First-principles data

beta-Li₃N, temperature: 600, bands: hse06, doping: 21 / Boltzmann transport with scattering in proportion to the density of states (r²SCAN's bands fitted to HSE06's, with spin-orbit coupling) / thermoelectric power for 10²¹ holes/cm³ at 600 K assuming a relaxation time inversely proportional to the density of states: 111 uV/K
CuLiTe (F4̄3m), (331)-oriented surface / DFT-r2SCAN / γ_surf: 0.58 J/m²
LuHO (F4̄3m) / DD-r²SCANH with spin-orbit coupling / calculated bandgap: 5.82 eV
Ba2CuMoO6 (I4/mmm) / Boltzmann equation in the hybrid HSE06 / HSE06 BTE fraction of phonon thermal conductivity arising from intermode tunneling at 300 K: 7.73 % / mean fractional phonon linewidth ⟨Γ/ω⟩ at T = 300 K from HSE06: 2.8 %
Ru₃CoB₆ (P3m1) / DFT-PBEsol / formation energy from the elements: -0.33 eV atom⁻¹
CuTa2O6 (Immm) / r²SCAN+U / modulus of rigidity: 115 GPa / tensile modulus: 290 GPa
Ga₂Sr₃O₆ (I4/mmm) / DFT-r2SCAN / volume per atom: 13.6 Å³/atom
NiBaF₆ (R3̄m) / DFT-r2SCAN / mass density: 4.78 g/cm^3 / energy above the convex hull of competing phases: -142 meV atom⁻¹ / cohesive energy E_c: 4.27 eV atom⁻¹
NbTe3Br (C2/c), temperature: 600, bands: hse06, carriers: electrons, doping: 19 / strained cells' levels (r²SCAN, without spin-orbit coupling) / electron deformation potential: 0.5 eV
ordered Hf₀.₅Ti₀.₅O₂ (I4₁md) / PBE0 / volume per atom: 11.4 Å³/atom
SnSe₂ (R3̄m), carriers: electrons / DFT-HSE06 (remark: or more) / min[E_CB2(k) − E_CB1(k)] for k near the CBM (HSE06): 3 eV
VTaTiO₆ (P4₂nm), temperature: 300 / Boltzmann equation in r²SCAN+U / mode-averaged phonon linewidth normalized by frequency at 300 K in r2SCAN with a Hubbard U correction: 3.7 % / relative contribution of phonon coherences to the lattice thermal conductivity at 300 K (BTE, r2SCAN+U): 16.08 %
Sn3Ge (Pmc21) / DFT-r2SCAN / net spin moment: 0.00 μB per atom
LiGa6Si (Cmce) / DFT-HSE06 / calculated bandgap: 1.27 eV
Sc₃Tb₄Se₇ (R3̄m) / DFT-r2SCAN / formation energy from the elements: -1.93 eV atom⁻¹
NiLiAsO₄ (P4₁22) / derived from harmonic phonons (r²SCAN+U, with PBEsol+U's Born charges) / harmonic volumetric phonon heat capacity ρc_v at 298 K calculated with r²SCAN+U: 3.10 MJ/(m³·K)
Nb₂ZrC₃ (P3̄m1) / anisotropic Eliashberg theory in r²SCAN / superconducting transition temperature from anisotropic Eliashberg theory with the r2SCAN functional: 11.0 K
TiCoO₃ (R3c) / DFT-r2SCAN / modulus of rigidity: 67 GPa / tensile modulus: 181 GPa
L21 GaVRu₂, spin-orbit: if heavy / anisotropic Eliashberg theory in r²SCAN / anisotropic Migdal–Eliashberg critical temperature T_c (r²SCAN, SOC-corrected where applicable): 0.0 K
Li2NiPt3 (P-62m), (21-31) surface / DFT-r2SCAN / γ_surf: 1.60 J/m²
IrRh₃Sc₄ (I4/mmm) / DFT-r2SCAN / modulus of rigidity: 65 GPa / tensile modulus: 171 GPa
Zr₂MgN₃ (C2/m) / DFT-r2SCAN / mass density: 5.93 g/cm^3 / energy above the convex hull of competing phases: 31 meV atom⁻¹ / cohesive energy E_c: 6.29 eV atom⁻¹ / total DOS at the Fermi energy: 0.23 per eV per atom
Zr₂Y₂O₇ (P1̄) / DFT-r2SCAN / modulus of rigidity: 72 GPa / tensile modulus: 189 GPa
NbB₁₂ (Fm3̄m) / DFT-r2SCAN / formation energy from the elements: -0.03 eV atom⁻¹